| Compound | Space group | System | Theory | Remark | Defect formation enthalpy ΔH<sub>f</sub> [eV] |
|---|---|---|---|---|---|
| α′-Ag<sub>3</sub>In | - | neutral interstitial C atom, 32-atom supercell, In-rich conditions | MACE-MPA-0 (machine-learned potential) | - | 3.80 |
| beta-trigermanium tetranitride | - | neutral vacant Ge site, 28-atom supercell, N-rich conditions | SevenNet-l3i5 (machine-learned potential) | - | 8.93 |
| InGa3O6 | Cm | neutral O vacancy (site 2 of 6), 30-atom cell, from the pure elements | r²SCAN | - | 4.46 |
| wurtzite ZnO | P63mc | neutral O interstitial, 36-atom cell, Zn-rich | MACE-MPA-0+D3(BJ) (machine-learned potential) | - | 4.84 |
| ordered PbS<sub>0.8</sub>Se<sub>0.2</sub> | C2/m | neutral interstitial Cu atom, 30-atom simulation cell, with respect to the elemental phases | PBE | doubtful: it includes the strain energy of another functional's geometry | 1.57 |
| Au<sub>2</sub>In<sub>3</sub>Sb | R3m | neutral antisite Sb on the Au sublattice (next to 5 In and 3 Sb), biaxially strained by +2% in the (0001) plane (ordered-cell indices), supercell of 24 atoms, chemical potentials of the pure elements | optB88-vdW | doubtful: it includes the strain energy of another functional's geometry | 1.87 |
| RuAl | P4/mmm | neutral Ru vacancy, under -2.4% of biaxial strain in the (001) plane, 32-atom cell, Al-rich | PBE | doubtful: it includes the strain energy of another functional's geometry | 0.22 |
| Lu<sub>3</sub>In<sub>2</sub>N<sub>5</sub> | C2/m | neutral vacant N site (site 1 of 3), 30-atom simulation cell, with respect to the elemental phases | PBEsol | doubtful: it includes the strain energy of another functional's geometry | 3.33 |